DFT results

La3NSe3 (space group P21/c) | r2SCAN+rVV10 | La 5d orbital occupancy per atom 1.7 | occupied La 5d band center relative to the valence band maximum -2.60 eV | La 4f orbital occupancy per atom 0.2 | occupied La 4f band center relative to the valence band maximum -1.17 eV | N 2p orbital occupancy per atom 3.8 | occupied N 2p band center relative to the valence band maximum -1.22 eV
Ag2Zn4Al5 (space group Pbam) | r²SCAN | Ag 4d orbital occupancy per atom 9.7 | band center ε_4d − E_F of occupied Ag states -5.86 eV | Zn 3d orbital occupancy per atom 9.9 | band center ε_3d − E_F of occupied Zn states -8.01 eV | Al 3p orbital occupancy per atom 2.6 | band center ε_3p − E_F of occupied Al states -4.20 eV
La3Mg7Zn4 (space group C2/m) | r²SCAN | La 5d orbital occupancy per atom 3.1 | band center ε_5d − E_F of occupied La states -1.41 eV | La 4f orbital occupancy per atom 0.1 | band center ε_4f − E_F of occupied La states -0.91 eV | Zn 3d orbital occupancy per atom 10 | band center ε_3d − E_F of occupied Zn states -7.16 eV
Ti4AsN2 (space group Cmcm) | r²SCAN | N 2p orbital occupancy per atom 4.2 | band center ε_2p − E_F of occupied N states -5.40 eV
Sc3Fe2Ga6 (space group Pnma) | r²SCAN | Ga 4p orbital occupancy per atom 2.4 | band center ε_4p − E_F of occupied Ga states -3.42 eV
KMnInCl4 (space group P21/m) | r2SCAN+U+rVV10 | K 3p orbital occupancy per atom 6.0 | occupied K 3p band center relative to the valence band maximum -12.48 eV | Mn 3d orbital occupancy per atom 5.2 | occupied Mn 3d band center relative to the valence band maximum -2.97 eV | In 5s orbital occupancy per atom 1.9 | occupied In 5s band center relative to the valence band maximum -1.81 eV
Mg3Rh2Au (space group Cmmm) | r²SCAN | Rh 4d orbital occupancy per atom 8.9 | band center ε_4d − E_F of occupied Rh states -1.88 eV | Au 5d orbital occupancy per atom 9.8 | band center ε_5d − E_F of occupied Au states -5.18 eV
Pd3AuTe6 (space group R3) | r2SCAN+rVV10 | Pd 4d orbital occupancy per atom 9.2 | band center ε_4d − E_F of occupied Pd states -3.68 eV | Au 5d orbital occupancy per atom 9.6 | band center ε_5d − E_F of occupied Au states -4.97 eV | Te 5s orbital occupancy per atom 1.9 | band center ε_5s − E_F of occupied Te states -11.68 eV
Ce3Pb5Sn2 (space group Cmmm) | r²SCAN | Ce 5d orbital occupancy per atom 2.2 | band center ε_5d − E_F of occupied Ce states -2.20 eV | Ce 4f orbital occupancy per atom 1.2 | band center ε_4f − E_F of occupied Ce states -0.42 eV | Pb 6s orbital occupancy per atom 1.6 | band center ε_6s − E_F of occupied Pb states -8.43 eV
ZnGaAl4 (space group Cmcm) | r²SCAN | Zn 3d orbital occupancy per atom 9.9 | band center ε_3d − E_F of occupied Zn states -7.90 eV | Ga 4s orbital occupancy per atom 1.2 | band center ε_4s − E_F of occupied Ga states -5.71 eV | Ga 4p orbital occupancy per atom 2.0 | band center ε_4p − E_F of occupied Ga states -3.61 eV
C5H6NO7V3 (space group P21) | r2SCAN+rVV10 | C 2p orbital occupancy per atom 2.6 | occupied C 2p band center relative to the valence band maximum -6.23 eV | O 2p orbital occupancy per atom 4.8 | occupied O 2p band center relative to the valence band maximum -4.46 eV
YTa2Ga4 (space group I4/mmm) | r²SCAN | Y 4d orbital occupancy per atom 2.2 | band center ε_4d − E_F of occupied Y states -2.32 eV | Ta 5d orbital occupancy per atom 4.1 | band center ε_5d − E_F of occupied Ta states -2.08 eV | Ga 4s orbital occupancy per atom 1.0 | band center ε_4s − E_F of occupied Ga states -7.06 eV
Ca8Mg2Ag (space group C2/m) | r²SCAN | Ag 4d orbital occupancy per atom 9.9 | band center ε_4d − E_F of occupied Ag states -4.96 eV
Ba4RhAg2 (space group C2/m) | r²SCAN | Ba 5p orbital occupancy per atom 6.0 | band center ε_5p − E_F of occupied Ba states -14.10 eV | Rh 4d orbital occupancy per atom 9.1 | band center ε_4d − E_F of occupied Rh states -1.63 eV | Ag 4d orbital occupancy per atom 9.9 | band center ε_4d − E_F of occupied Ag states -4.86 eV
LaZnGa (space group P63/mmc) | r²SCAN | Ga 4s orbital occupancy per atom 1.3 | band center ε_4s − E_F of occupied Ga states -6.14 eV | Ga 4p orbital occupancy per atom 2.8 | band center ε_4p − E_F of occupied Ga states -1.60 eV
LaY3Mo4O14 (space group P-1) | r2SCAN+U | La 5d orbital occupancy per atom 1.1 | occupied La 5d band center relative to the valence band maximum -4.70 eV | La 4f orbital occupancy per atom 0.2 | occupied La 4f band center relative to the valence band maximum -3.50 eV | Y 4d orbital occupancy per atom 1.1 | occupied Y 4d band center relative to the valence band maximum -4.47 eV
YNi3Sn2 (space group P-62m) | r²SCAN | Sn 5p orbital occupancy per atom 3.1 | band center ε_5p − E_F of occupied Sn states -3.50 eV
K2Na2ZnAs2 (space group R-3m) | r2SCAN+rVV10 | As 4p orbital occupancy per atom 4.7 | occupied As 4p band center relative to the valence band maximum -1.04 eV
Rb4MnAs2S8 (space group P-1) | r2SCAN+rVV10 | Rb 4p orbital occupancy per atom 6.0 | occupied Rb 4p band center relative to the valence band maximum -10.63 eV | Mn 3d orbital occupancy per atom 5.3 | occupied Mn 3d band center relative to the valence band maximum -2.39 eV | As 4s orbital occupancy per atom 1.4 | occupied As 4s band center relative to the valence band maximum -13.31 eV
Sc3Ag2Sn (space group Cmmm) | r²SCAN | Sn 5p orbital occupancy per atom 3.4 | band center ε_5p − E_F of occupied Sn states -2.79 eV
ScIrPtZn (space group F-43m) | r²SCAN | Zn 3d orbital occupancy per atom 10 | band center ε_3d − E_F of occupied Zn states -7.43 eV
Ca5CuAu2 (space group Pbam) | r²SCAN | Cu 3d orbital occupancy per atom 9.9 | band center ε_3d − E_F of occupied Cu states -3.22 eV | Au 5d orbital occupancy per atom 9.9 | band center ε_5d − E_F of occupied Au states -4.75 eV
Ta2NbMo2 (space group C2/m) | r²SCAN | Ta 5d orbital occupancy per atom 3.9 | band center ε_5d − E_F of occupied Ta states -2.06 eV | Nb 4d orbital occupancy per atom 4.2 | band center ε_4d − E_F of occupied Nb states -2.06 eV | Mo 4d orbital occupancy per atom 5.3 | band center ε_4d − E_F of occupied Mo states -2.10 eV
LaIr3Ga4 (space group P4/mmm) | r²SCAN | La 5d orbital occupancy per atom 2.0 | band center ε_5d − E_F of occupied La states -3.12 eV | La 4f orbital occupancy per atom 0.2 | band center ε_4f − E_F of occupied La states -2.18 eV | Ir 5d orbital occupancy per atom 8.1 | band center ε_5d − E_F of occupied Ir states -2.87 eV
C2H5N3S2 (space group P21) | r2SCAN+rVV10 | C 2p orbital occupancy per atom 1.9 | occupied C 2p band center relative to the valence band maximum -6.48 eV | H 1s orbital occupancy per atom 0.5 | occupied H 1s band center relative to the valence band maximum -8.62 eV | N 2p orbital occupancy per atom 3.7 | occupied N 2p band center relative to the valence band maximum -6.47 eV
KBr·H2O (space group Pmma) | r2SCAN+rVV10 | Br 4p orbital occupancy per atom 5.7 | occupied Br 4p band center relative to the valence band maximum -0.36 eV
Ti4VH10 (space group I4/m) | r²SCAN | Ti 3d orbital occupancy per atom 3.0 | band center ε_3d − E_F of occupied Ti states -2.85 eV | V 3d orbital occupancy per atom 4.0 | band center ε_3d − E_F of occupied V states -2.38 eV | H 1s orbital occupancy per atom 1.2 | band center ε_1s − E_F of occupied H states -6.58 eV
Y2Ir6B (space group Fm-3m) | r²SCAN | Y 4d orbital occupancy per atom 2.3 | band center ε_4d − E_F of occupied Y states -2.98 eV | Ir 5d orbital occupancy per atom 7.9 | band center ε_5d − E_F of occupied Ir states -2.82 eV | B 2p orbital occupancy per atom 2.6 | band center ε_2p − E_F of occupied B states -5.16 eV
Sc2AuGa3 (space group Pmm2) | r²SCAN | Sc 3d orbital occupancy per atom 1.9 | band center ε_3d − E_F of occupied Sc states -1.99 eV | Au 5d orbital occupancy per atom 9.5 | band center ε_5d − E_F of occupied Au states -5.39 eV | Ga 4s orbital occupancy per atom 1.1 | band center ε_4s − E_F of occupied Ga states -7.12 eV
KLiWO4·H2O (space group Pbca) | r²SCAN | H 1s orbital occupancy per atom 0.4 | occupied H 1s band center relative to the valence band maximum -6.10 eV
hexagonal YPdAl (space group P-62m) | r²SCAN | Y 4d orbital occupancy per atom 2.0 | band center ε_4d − E_F of occupied Y states -2.29 eV | Pd 4d orbital occupancy per atom 9.3 | band center ε_4d − E_F of occupied Pd states -3.67 eV | Al 3p orbital occupancy per atom 2.3 | band center ε_3p − E_F of occupied Al states -2.56 eV
ordered Sr0.5Ca0.5Sn3 (space group R-3m) | r²SCAN | Sn 5s orbital occupancy per atom 1.7 | band center ε_5s − E_F of occupied Sn states -6.81 eV | Sn 5p orbital occupancy per atom 2.7 | band center ε_5p − E_F of occupied Sn states -2.70 eV